CuAl2 (I4/mcm), H migration by the interstitial mechanism, at the highest saddle for diffusion along [001], H next to 4 Al
functional: DFT-r2SCAN
vibrational energy ħω of H in the fixed host (lower of two modes across the path): 123 meV
vibrational energy ħω of H in the fixed host (higher of two modes across the path): 123 meV

Ti2AlN (P63/mmc), H migration by the interstitial mechanism, at the highest saddle for diffusion in three dimensions, H next to 1 N
functional: DFT-r2SCAN
vibrational energy ħω of H in the fixed host (lower of two modes across the path): 247 meV
vibrational energy ħω of H in the fixed host (higher of two modes across the path): 308 meV

palladium (Pd) (Fm-3m), H(i) diffusion, at the highest saddle for diffusion in three dimensions, H next to 3 Pd
functional: DFT-r2SCAN
remark: run without spin, though r2SCAN would give the crystal moments
vibrational energy ħω of H in the fixed host (lower of two modes across the path): 164 meV
vibrational energy ħω of H in the fixed host (higher of two modes across the path): 164 meV

W (Im-3m), H migration by the interstitial mechanism, at the highest saddle for diffusion in three dimensions, H next to 3 W
functional: DFT-r2SCAN
vibrational energy ħω of H in the fixed host (lower of two modes across the path): 189 meV
vibrational energy ħω of H in the fixed host (higher of two modes across the path): 261 meV

elemental tantalum (Ta) (Im-3m), interstitial hydrogen atom (H(i)), most stable site, H next to 4 Ta
functional: DFT-r2SCAN
vibrational energy ħω of H in the fixed host (lowest of three modes): 132 meV
vibrational energy ħω of H in the fixed host (middle of three modes): 176 meV
vibrational energy ħω of H in the fixed host (highest of three modes): 176 meV

titanium disilicide (TiSi2) (Cmcm), H bound to the Si vacancy, the lowest of the inequivalent Si sites, H next to 3 Ti and 3 Si
functional: DFT-r2SCAN
vibrational energy ħω of H in the fixed host (lowest of three modes): 89 meV
vibrational energy ħω of H in the fixed host (middle of three modes): 97 meV
vibrational energy ħω of H in the fixed host (highest of three modes): 102 meV

VC (Fm-3m), interstitial H, most stable site, H next to 1 C
functional: DFT-r2SCAN
remark: run without spin, though r2SCAN would give the crystal moments
vibrational energy ħω of H in the fixed host (lowest of three modes): 138 meV
vibrational energy ħω of H in the fixed host (middle of three modes): 138 meV
vibrational energy ħω of H in the fixed host (highest of three modes): 292 meV

V2AlC (P63/mmc), interstitial H, another low site, H next to 1 Al and 3 V, 1.53 Å from the nearest ideal Al site
functional: DFT-r2SCAN
vibrational energy ħω of H in the fixed host (lowest of three modes): 163 meV
vibrational energy ħω of H in the fixed host (middle of three modes): 163 meV
vibrational energy ħω of H in the fixed host (highest of three modes): 198 meV

ditantalum carbide (Ta2C) (P-3m1), H bound to the C vacancy, H next to 6 Ta
functional: DFT-r2SCAN
vibrational energy ħω of H in the fixed host (lowest of three modes): 73 meV
vibrational energy ħω of H in the fixed host (middle of three modes): 82 meV
vibrational energy ħω of H in the fixed host (highest of three modes): 82 meV

NbN (P-6m2), H migration by the interstitial mechanism, at the highest saddle for diffusion along [001], H next to 1 N
functional: DFT-r2SCAN
vibrational energy ħω of H in the fixed host (lower of two modes across the path): 137 meV
vibrational energy ħω of H in the fixed host (higher of two modes across the path): 280 meV

nickel (Ni) (Fm-3m), H at a vacancy trap site, ferromagnetic, H next to 5 Ni
functional: RPBE
vibrational energy ħω of H in the fixed host (lowest of three modes): 56 meV
vibrational energy ħω of H in the fixed host (middle of three modes): 103 meV
vibrational energy ħω of H in the fixed host (highest of three modes): 103 meV

molybdenum mononitride (MoN) (Pnma), H(i) diffusion, at the highest saddle for diffusion along [010], H next to 1 N, host N displaced off the lattice sites
functional: DFT-r2SCAN
vibrational energy ħω of H in the fixed host (lower of two modes across the path): 188 meV
vibrational energy ħω of H in the fixed host (higher of two modes across the path): 366 meV

Ta2AlC (P63/mmc), interstitial H, most stable site, H next to 3 Al and 2 Ta
functional: DFT-r2SCAN
vibrational energy ħω of H in the fixed host (lowest of three modes): 92 meV
vibrational energy ħω of H in the fixed host (middle of three modes): 108 meV
vibrational energy ħω of H in the fixed host (highest of three modes): 108 meV

tantalum(III) nitride (TaN) (P-6m2), H(i) diffusion, at the highest saddle for diffusion in three dimensions, H next to 1 N, host N displaced off the lattice sites
functional: DFT-r2SCAN
vibrational energy ħω of H in the fixed host (lower of two modes across the path): 241 meV
vibrational energy ħω of H in the fixed host (higher of two modes across the path): 352 meV

platinum (Pt) (Fm-3m), interstitial hydrogen atom (H(i)), another low site, H next to 3 Pt, 1.71 Å from the nearest ideal Pt site
functional: DFT-r2SCAN
remark: run without spin, though r2SCAN would give the crystal moments
vibrational energy ħω of H in the fixed host (lowest of three modes): 75 meV
vibrational energy ħω of H in the fixed host (middle of three modes): 114 meV
vibrational energy ħω of H in the fixed host (highest of three modes): 114 meV

trinickel aluminide (Ni3Al) (Pm-3m), H bound to the Al vacancy, H next to 5 Ni, one Ni atom moved from its own site to a site of Al
functional: DFT-r2SCAN
remark: run without spin, though r2SCAN would give the crystal moments
vibrational energy ħω of H in the fixed host (lowest of three modes): 83 meV
vibrational energy ħω of H in the fixed host (middle of three modes): 116 meV
vibrational energy ħω of H in the fixed host (highest of three modes): 117 meV

elemental rhodium (Rh) (Fm-3m), interstitial hydrogen atom (H(i)), most stable site, H next to 6 Rh
functional: DFT-r2SCAN
vibrational energy ħω of H in the fixed host (lowest of three modes): 81 meV
vibrational energy ħω of H in the fixed host (middle of three modes): 81 meV
vibrational energy ħω of H in the fixed host (highest of three modes): 81 meV

divanadium nitride (V2N) (P-31m), H(i) diffusion, at the highest saddle for diffusion in three dimensions, H next to 4 V and 3 N
functional: DFT-r2SCAN
vibrational energy ħω of H in the fixed host (lower of two modes across the path): 206 meV
vibrational energy ħω of H in the fixed host (higher of two modes across the path): 255 meV

niobium trialuminide (NbAl3) (I4/mmm), H bound to the Nb vacancy, H next to 4 Al
functional: DFT-r2SCAN
vibrational energy ħω of H in the fixed host (lowest of three modes): 78 meV
vibrational energy ħω of H in the fixed host (middle of three modes): 78 meV
vibrational energy ħω of H in the fixed host (highest of three modes): 98 meV

titanium monosilicide (TiSi) (Pnma), H(i) diffusion, at the highest saddle for diffusion along [010], H next to 1 Si and 2 Ti
functional: DFT-r2SCAN
vibrational energy ħω of H in the fixed host (lower of two modes across the path): 120 meV
vibrational energy ħω of H in the fixed host (higher of two modes across the path): 269 meV

iridium monosilicide (IrSi) (Pnma), H bound to the Ir vacancy, H next to 1 Ir and 1 Si
functional: DFT-r2SCAN
vibrational energy ħω of H in the fixed host (lowest of three modes): 68 meV
vibrational energy ħω of H in the fixed host (middle of three modes): 88 meV
vibrational energy ħω of H in the fixed host (highest of three modes): 247 meV

metallic silver (Ag) (Fm-3m), H(i) diffusion, at the highest saddle for diffusion in three dimensions, H next to 3 Ag
functional: DFT-r2SCAN
vibrational energy ħω of H in the fixed host (lower of two modes across the path): 142 meV
vibrational energy ħω of H in the fixed host (higher of two modes across the path): 142 meV

ruthenia (RuO2) (P4_2/mnm), H bound to the O vacancy, H next to 3 Ru and 1 O
functional: DFT-r2SCAN
remark: run without spin, though r2SCAN would give the crystal moments
vibrational energy ħω of H in the fixed host (lowest of three modes): 89 meV
vibrational energy ħω of H in the fixed host (middle of three modes): 118 meV
vibrational energy ħω of H in the fixed host (highest of three modes): 158 meV

ruthenium monosilicide (RuSi) (Pm-3m), H bound to the Ru vacancy, H next to 1 Ru and 4 Si
functional: DFT-r2SCAN
vibrational energy ħω of H in the fixed host (lowest of three modes): 82 meV
vibrational energy ħω of H in the fixed host (middle of three modes): 82 meV
vibrational energy ħω of H in the fixed host (highest of three modes): 230 meV

ruthenium monoaluminide (RuAl) (Pm-3m), H bound to the Ru vacancy, H next to 1 Ru
functional: DFT-r2SCAN
vibrational energy ħω of H in the fixed host (lowest of three modes): 76 meV
vibrational energy ħω of H in the fixed host (middle of three modes): 76 meV
vibrational energy ħω of H in the fixed host (highest of three modes): 221 meV

CNTi2 (I4_1/amd), H bound to the C vacancy, H next to 6 Ti, one N atom moved from its own site to a site of C
functional: DFT-r2SCAN
vibrational energy ħω of H in the fixed host (lowest of three modes): 100 meV
vibrational energy ħω of H in the fixed host (middle of three modes): 101 meV
vibrational energy ħω of H in the fixed host (highest of three modes): 103 meV

copper (Cu) (Fm-3m), H(i) diffusion, at the highest saddle for diffusion in three dimensions, H next to 3 Cu
functional: DFT-r2SCAN
vibrational energy ħω of H in the fixed host (lower of two modes across the path): 185 meV
vibrational energy ħω of H in the fixed host (higher of two modes across the path): 185 meV